Simulation summary

[r²SCAN] HoPt2In (space group P63/mmc): single-crystal elastic constant C11 = 199 GPa, single-crystal elastic constant C12 = 137 GPa, single-crystal elastic constant C13 = 101 GPa, single-crystal elastic constant C33 = 182 GPa, single-crystal elastic constant C44 = 46.1 GPa
[r²SCAN] LaPt5Al2 (space group Immm): single-crystal elastic constant C11 = 217 GPa, single-crystal elastic constant C12 = 136 GPa, single-crystal elastic constant C13 = 114 GPa, single-crystal elastic constant C22 = 311 GPa, single-crystal elastic constant C23 = 133 GPa, single-crystal elastic constant C33 = 225 GPa
[r²SCAN] LaSnGe (space group Cmcm): single-crystal elastic constant C11 = 92.5 GPa, single-crystal elastic constant C12 = 45.3 GPa, single-crystal elastic constant C13 = 35.0 GPa, single-crystal elastic constant C22 = 68.8 GPa, single-crystal elastic constant C23 = 45.2 GPa, single-crystal elastic constant C33 = 104 GPa
[r²SCAN] tetragonal SiS₂ (space group I4̄2d): single-crystal elastic constant C11 = 59.2 GPa, single-crystal elastic constant C12 = -2.4 GPa, single-crystal elastic constant C13 = 29.2 GPa, single-crystal elastic constant C33 = 55.1 GPa, single-crystal elastic constant C44 = 36.3 GPa, single-crystal elastic constant C66 = 17.4 GPa
[r²SCAN] Ti2NbP (space group Cmcm): single-crystal elastic constant C44 = 79.7 GPa, single-crystal elastic constant C55 = 98.8 GPa, single-crystal elastic constant C66 = 97.9 GPa
[r²SCAN] La4RhIr2 (space group C2/m): single-crystal elastic constant C46 = -4.9 GPa
[r2SCAN+rVV10] C12H13NO4 (space group P-1): single-crystal elastic constant C24 = 2.2 GPa, single-crystal elastic constant C25 = 2.4 GPa, single-crystal elastic constant C26 = 1.7 GPa, single-crystal elastic constant C34 = -0.8 GPa, single-crystal elastic constant C35 = 3.3 GPa, single-crystal elastic constant C36 = -0.7 GPa
[r2SCAN+rVV10] La3AuTe2 (space group C2/m): single-crystal elastic constant C46 = 9.7 GPa
[r2SCAN+rVV10] CsCl-type RbI (space group Pm-3m): single-crystal elastic constant C11 = 33.3 GPa, single-crystal elastic constant C12 = 6.7 GPa, single-crystal elastic constant C44 = 7.4 GPa
[r²SCAN] Y6Pd5Au (space group Immm): single-crystal elastic constant C11 = 140 GPa, single-crystal elastic constant C12 = 72.9 GPa, single-crystal elastic constant C13 = 77.2 GPa, single-crystal elastic constant C22 = 144 GPa, single-crystal elastic constant C23 = 72.6 GPa, single-crystal elastic constant C33 = 140 GPa
[r²SCAN] Rh2 Sb1 Y2 (space group Immm): single-crystal elastic constant C44 = 13.2 GPa, single-crystal elastic constant C55 = 29.5 GPa, single-crystal elastic constant C66 = 43.9 GPa
[r²SCAN] H2 Hf1 Se1 (space group R3m): single-crystal elastic constant C11 = 244 GPa, single-crystal elastic constant C12 = 70.3 GPa, single-crystal elastic constant C13 = 39.1 GPa, single-crystal elastic constant C33 = 240 GPa, single-crystal elastic constant C44 = 58.1 GPa, single-crystal elastic constant C14 = 11.6 GPa